First-principles data

* hydroxylated (101) face of α-cristobalite (SiO<sub>2</sub>) bearing 4.9 Q³ silanols per nm², etch step (*O)2GeF2 + H2O(g) → (*O)GeF2(OH) + *OH (H2O breaking the Ge-O back bond; once the site has reacted with 1 HF; Ge in place of the reacting Si atom), lateral cell size: 1.63 nm²: r2SCAN+rVV10 (remark: charges from the smooth valence density) atoms-in-molecules charge on the reacting germanium atom in the transition structure 2.64 e, atoms-in-molecules charge on the reacting hydrogen atom in the transition structure 0.65 e